r2SCAN+rVV10 gives the reaction AsH3(g) → AsH2* + H* (dissociative adsorption; AsH2 goes to the Ga atom and H to the As atom) at two bonded surface atoms (bare Ga and bare As) on clean (2×2)-reconstructed GaAs(111)A surface (1.66 nm² surface cell) a d(As–Ga) at the TS (bond formed) of 2.52 angstrom, a d(H–As) at the TS (bond formed) of 1.77 angstrom, a R(As-H) in the transition-state geometry, bond broken of 1.84 angstrom and a lower bound on the imaginary frequency of the transition state of 761 cm-1.